{"compound": "the gas-phase reaction SnCl3(NMe2) → SnCl3 + NMe2", "method": "CCSD(T)//PBE0-D3(BJ)", "remark": "not checked against measurements", "bond dissociation enthalpy at 298 K [kJ/mol]": 256.0}
{"compound": "nitrided SiO2 on the 4H-SiC{0001} faces", "system": "C atom (bonded to 1 H at 1.09 Å and 3 Si at 2.00 to 2.02 Å; 3.0 Å from the defect's centre; 0.5 Å into the amorphous SiO2 from the interface at the Si face (0001) of 4H-SiC) at an O vacancy (charge 0; 2.0 Å into the amorphous SiO2 from the interface at the Si face (0001) of 4H-SiC) in a stack", "method": "HSE06 ΔSCF", "remark": "atoms' shifts narrowly missed their lab check; one small model of the interface; includes this model's interface dipole", "core-level C 1s binding-energy shift (relative to the mean line inside the 4H-SiC without the defect) [eV]": 0.62}
{"compound": "Si", "system": "Zn_Si–Cu_i center, charge +1, spin 1, about C3v symmetry, nucleus: Si with 4 Si at 2.35 to 2.37 Å, 2.35 Å from the atom with the most spin, mean of 6 alike", "method": "hybrid DFT (HSE06)", "remark": "the ground state is unsure; probably depends on the cell's size", "net spin on the atom (in its Voronoi cell) [electrons]": 0.031, "net p spin on the atom (in its PAW sphere) [electrons]": 0.011, "net d spin on the atom (in its PAW sphere) [electrons]": 0.003}
{"compound": "atomic O adsorbed on α-cristobalite SiO2(101) with 2.4 OSiMe3 and 2.4 OH per nm²", "system": "coverage 0.61 per nm², reacted: CH3O (with CH3 from the surface, on Si)", "method": "HSE06-D3//r2SCAN+rVV10", "remark": "not checked against measurements; one of several forms of this termination; other products may be lower", "reactive adsorption energy from the gas (negative if exothermic) [eV]": -5.51}
{"compound": "Sc-substituted wurtzite AlN (25% cation-site substitution)", "system": "(0001) film, εxx = εyy = -1%, single SQS cell (Al36Sc12N48)", "method": "DFT-PBEsol", "remark": "the same calculation in r2SCAN+rVV10 missed its lab check", "optical permittivity perpendicular to c": 5.18, "optical permittivity along c": 5.45}
{"compound": "gaseous AsFBr⁻", "system": "singlet, anion of: bromofluoroarsenic", "method": "r2SCAN-D4//ωB97X-D3(BJ)", "remark": "a ground state's spin is unsure", "electronic energy of the triplet relative to the singlet [eV]": -0.04}
{"compound": "ordered Sc0.125Al0.875N", "space_group": "Cm", "system": "Mo_i center, ordered alloy", "method": "DD-RSH-CAM", "remark": "a lower state may be missing; this method missed its lab check on levels", "zero phonon line (hole capture at charge +1) [eV]": 3.31, "relaxation energy (hole capture at charge +1) [eV]": 0.67, "mean phonon energy (hole capture at charge +1) [meV]": 83, "lower bound on the Huang Rhys factor (hole capture at charge +1)": 8.1, "classical barrier to nonradiative capture (hole capture at charge +1) [eV]": 2.59, "emission peak if radiative (hole capture at charge +1) [eV]": 2.64}
{"compound": "wurtzite AlN with In on 16.7% of the cation sites, with the dopants filling whole columns along c", "system": "stress-free, Al40In8N48 cell, lowest unconstrained path found for polarization reversal in 48 formula units", "method": "r2SCAN+rVV10", "volume per cation site (at the transition state) [Å³]": 22.58, "c/a ratio (at the transition state)": 1.604, "computed band gap (at the transition state) [eV]": 3.26}
{"compound": "ordered Hf0.5Zr0.5O2", "space_group": "Pc", "system": "Mg_Hf–V_O center, polar orthorhombic phase, Hf and Zr in alternate (001) planes, charge -2, on the O site with 2 Hf at 2.13 to 2.25 Å and 2 Zr at 2.13 to 2.26 Å, atom: Hf with 6 O at 2.06 to 2.21 Å, 2.1 Å from the defect", "method": "r2SCAN ΔSCF", "remark": "such values missed their lab check, which had only other elements; the frozen core may make Hf's shifts 10 to 20% too large", "core-level Hf 4f binding-energy shift (relative to the perfect crystal) [eV]": -1.21, "initial-state part of the Hf 4f shift (relative to the perfect crystal) [eV]": -0.75, "final-state (screening) part of the Hf 4f shift (relative to the perfect crystal) [eV]": -0.46}
{"compound": "H interstitial in amorphous In-Zn-O (In:Zn = 2:1)", "system": "EF at the CBM, referenced to ½H2", "method": "HISS", "remark": "a learned potential made the glass; not checked against measurements", "standard deviation over samples of the formation energy at the most stable site (charge +1) [eV]": 0.21, "standard deviation over samples of the formation energy at the most stable site (charge -1, counting only the hydride at -1) [eV]": 0.25}
{"compound": "NH2/OH/NH-terminated a-Si2N2O (1.7, 3.4 and 3.4 groups/nm², respectively)", "system": "etch step (*NH)2(*O)SiF + HF(g) + H2O(g) → (*NH)(*O)SiF2 + *NH2 + H2O(g) (HF breaking the Si-N back bond, with H2O as the proton's relay), before its 1.71 Å bond breaks, the reacting Si has bonded neighbors F at 1.59 Å, O at 1.64 Å and N at 1.69 and 1.71 Å, simulation cell area 1.18 nm²", "method": "HSE06-D3(BJ)//r2SCAN+rVV10", "remark": "r2SCAN+rVV10 missed its lab check on barriers; its edge-sharing tetrahedra may be unusually reactive; one patch of a glass that a learned potential made; one site of one small amorphous model; the surface is metastable, as it has a lower form", "activation barrier (from the adsorbed state) [eV]": 0.93, "transition-state energy (relative to the separated reactants) [eV]": -0.22, "reverse barrier (from the adsorbed products) [eV]": 1.48}
{"compound": "reaction of adsorbed TiF with adsorbed H to give adsorbed Ti and adsorbed HF on N/Ti-terminated TiN(100)", "method": "harmonic transition-state theory on r2SCAN+rVV10//rev-vdW-DF2", "remark": "the same calculation in rev-vdW-DF2 missed its lab check on barriers; a structure isn't fully relaxed; freeing the products takes more than this barrier; a reactant or product has no intact minimum", "log10 of the forward rate constant in s⁻¹ (200 °C, per site at unit coverages)": -10.6, "log10 of the forward rate constant in s⁻¹ (300 °C, per site at unit coverages)": -6.4, "log10 of the forward rate constant in s⁻¹ (400 °C, per site at unit coverages)": -3.5}